We ran HSE06 on a Si4C(110) slab (I4_1/amd) (9.9 Å film) and found that its density of states within about 0.2 eV of the Fermi level is 0.163 states/eV per atom.

We ran r²SCAN on the Va_Pt⁰ defect (next to 2 S and 4 Se) in a sheet of Pt2SSe3 (24-atom cell, from the pure elements) and found that its formation energy is 3.9 eV.

We ran r²SCAN on ZrTa2Al4 (I4/mmm) and found that its formation energy is -0.4 eV per atom.

When a Pd2PtSn2(100) slab (Cmc2_1) (8.6 Å film) is calculated with LDA, the work function is 4.8 eV.

When a Na3H2I(010) slab (Immm) (9.4 Å film) is calculated with HISS, the ionization energy is 5.9 eV.

We ran vdW-DF2 on MgAu2Ga (P6_3/mmc) and found that its density of states within about 0.4 eV of the Fermi level is 0.226 states/eV per atom.

We ran r²SCAN on Pd substituting for Sc in rock-salt ScS (Fm-3m) (1 in 16) and found that its density of states within about 0.4 eV of the Fermi level is 0.502 states/eV per atom.

When the Va_Sc⁰ defect (next to 1 C and 2 N) in Sc4CN (P2/m) (24-atom cell) is calculated with HSE06, the density of states within about 0.4 eV of the Fermi level is 0.494 states/eV per atom.

When the Pt_Pd defect (site 1 of 3) in Pd3Ni5Ge4 (Pm) (1 in 6) is calculated with GGA-PBEsol, the density of states within about 0.4 eV of the Fermi level is 0.496 states/eV per atom.

When a CsNaCd2Sb2(11-20) slab (P-3m1) (7.3 Å film) is calculated with r²SCAN, the electron affinity is 3.4 eV.

We ran HSE06 on Ga substituting for Co in CoB2O4 (C2/c) (12.5% Ga) (remark: not the ground state) and found that its theoretical gap between filled and empty levels is 0.884 eV, its net spin moment of the cell is 20 μB and its largest spin moment on one atom is 2.723 μB.

We ran PBEsol+DMFT on ScTa4Fe5 (P4/mmm) and found that its largest lasting moment of a d shell in the paramagnet is 0.874 μB, its largest instantaneous moment of a d shell is 1.847 μB and its mass enhancement of the quasiparticles is 1.889.

We ran r²SCAN on a neutral Se-on-In antisite in In2TeSe (R-3m) (28-atom cell) and found that its mean outward shift of the defect site's first shell of neighbours is 0.108 Å and its largest shift of a host atom is 0.205 Å.

We ran r2SCAN+D3(BJ) on Cl substituting for O (next to 1 Ge) in Ba2MgGe2O7 (P-421m) (1 in 14) and found that its theoretical widest gap near the Fermi level is 2.800 eV and its theoretical gap between filled and empty levels is 0.624 eV.

We ran r2SCAN+rVV10 on Ag substituting for Mn in MnZn2WO6 (R3) (1 in 4) (remark: not the ground state; doubtful: it includes the strain energy of another functional's geometry) and found that its substitution energy is 4.0 eV.

When ScGa11Ge6O30 (P1) is calculated with r2SCAN+rVV10 (remark: doubtful: it includes the strain energy of another functional's geometry), the formation energy is -2.1 eV per atom.

When the (110) surface of Mg2AuAg (Fm-3m) (13.9 Å film) is calculated with vdW-DF-cx, the work function is 4.2 eV.

When the (11-20) surface of CrZrCN (R3m) (9.4 Å film) is calculated with GGA-PBEsol (remark: not the ground state; doubtful), the surface energy is 2.5 J/m².

When CdInPSe (R3m) is calculated with MACE-MPA-0 (machine-learned potential), the elastic constant C44 is 15.71 GPa, the Poisson's ratio (Hill average) is 0.342, the longitudinal speed of sound in a polycrystal is 3.917 km/s, the transverse speed of sound in a polycrystal is 1.921 km/s and the elastic Debye temperature is 211.7 K.

We ran LDA on a Cd3S2Te(10-10) slab (P6_3mc) (11.1 Å film) (remark: doubtful: it includes the strain energy of another functional's geometry) and found that its surface energy is 0.3 J/m².

We ran GGA-PBEsol on a Ta2VFe3(10-10) slab (P6_3/mmc) (4.2 Å film) and found that its magnetic moment is 0.8 μB per atom.

We ran GGA-PBEsol on the Va_In⁰ defect (9-fold site) in Ni3AuIn2 (P-6m2) (36-atom cell, from the pure elements) and found that its formation energy is 3.0 eV.

When Al3BP4 (Cm) is calculated with rev-vdW-DF2, the formation energy is -0.5 eV per atom.

When Al2NP (Pmc2_1) is calculated with r2SCAN+D3(BJ)-ATM, the formation energy is -1.0 eV per atom.